formula  system  method  remark  total electron impact ionisation cross-section at 100 eV [Å²]  total electron impact ionisation cross-section at 200 eV [Å²]  total electron impact ionisation cross-section at 500 eV [Å²]  total electron impact ionisation cross-section at 1000 eV [Å²]
gaseous YCl3(AsH3)  name: (arsine)trichloroyttrium  binary-encounter-Bethe (BEB) theory on Hartree-Fock orbitals with an ωB97M-V threshold  not checked against measurements; its ionization threshold is unsure; Hartree-Fock's electronic state may differ from DFT's  17.2  13.1  7.49  4.48
gaseous SnF4(C2H4)  name: (ethylene)tetrafluorotin  binary-encounter-Bethe (BEB) theory on Hartree-Fock orbitals with an ωB97M-V threshold  not checked against measurements  10.7  9.48  6.09  3.83
gaseous TaF5(SMe2)  name: (dimethyl sulfide)pentafluorotantalum  binary-encounter-Bethe (BEB) theory on Hartree-Fock orbitals with an ωB97M-V threshold  not checked against measurements; Hartree-Fock's electronic state may differ from DFT's  15.6  13.7  8.78  5.51
gaseous FeOCl2  name: dichlorooxoiron  binary-encounter-Bethe (BEB) theory on Hartree-Fock orbitals with an ωB97M-V threshold  not checked against measurements; its ionization threshold is unsure; Hartree-Fock's electronic state may differ from DFT's  9.40  7.77  4.77  2.96
gaseous FeOF2  name: difluorooxoiron  binary-encounter-Bethe (BEB) theory on Hartree-Fock orbitals with an ωB97M-V threshold  not checked against measurements; its ionization threshold is unsure; Hartree-Fock's electronic state may differ from DFT's  5.65  5.40  3.73  2.43
gaseous AlF2(NH2)  name: amidodifluoroaluminium  binary-encounter-Bethe (BEB) theory on Hartree-Fock orbitals with an ωB97M-V threshold  not checked against measurements  6.41  5.60  3.55  2.22
gaseous PtCl3  name: platinum trichloride  binary-encounter-Bethe (BEB) theory on Hartree-Fock orbitals with an ωB97M-V threshold  not checked against measurements; Hartree-Fock's electronic state may differ from DFT's  13.2  10.5  6.23  3.79
gaseous CoOCl  name: chlorooxocobalt  binary-encounter-Bethe (BEB) theory on Hartree-Fock orbitals with an ωB97M-V threshold  not checked against measurements; its ionization threshold is unsure; Hartree-Fock's electronic state may differ from DFT's  7.06  6.03  3.85  2.43
gaseous WF5(OSiMe3)  name: pentafluoro(trimethylsiloxo)tungsten  binary-encounter-Bethe (BEB) theory on Hartree-Fock orbitals with an ωB97M-V threshold  not checked against measurements; Hartree-Fock's electronic state may differ from DFT's  19.3  16.7  10.6  6.63
gaseous TaCl4(OiPr)  name: tetrachloro(isopropoxo)tantalum  binary-encounter-Bethe (BEB) theory on Hartree-Fock orbitals with an ωB97M-V threshold  not checked against measurements; Hartree-Fock's electronic state may differ from DFT's  23.5  18.7  11.0  6.68
gaseous GaCl3(py)  name: trichloro(pyridine)gallium  binary-encounter-Bethe (BEB) theory on Hartree-Fock orbitals with an ωB97M-V threshold  not checked against measurements  22.0  17.7  10.5  6.48
gaseous ZrCl3(NCO)  name: trichloro(isocyanato)zirconium  binary-encounter-Bethe (BEB) theory on Hartree-Fock orbitals with an ωB97M-V threshold  not checked against measurements; Hartree-Fock's electronic state may differ from DFT's  15.8  12.7  7.58  4.62
gaseous IF2  name: iodine difluoride  binary-encounter-Bethe (BEB) theory on Hartree-Fock orbitals with an ωB97M-V threshold  not checked against measurements  5.84  5.03  3.16  1.97
gaseous CoOBr  name: bromooxocobalt  binary-encounter-Bethe (BEB) theory on Hartree-Fock orbitals with an ωB97M-V threshold  not checked against measurements; its ionization threshold is unsure; Hartree-Fock's electronic state may differ from DFT's  7.77  6.44  4.03  2.53
gaseous AsH2(OMe)  name: methoxyarsine  binary-encounter-Bethe (BEB) theory on Hartree-Fock orbitals with an ωB97M-V threshold  not checked against measurements  8.29  6.56  3.84  2.33
gaseous GaH2F  name: fluorodihydridogallium  binary-encounter-Bethe (BEB) theory on Hartree-Fock orbitals with an ωB97M-V threshold  not checked against measurements  4.48  3.94  2.63  1.71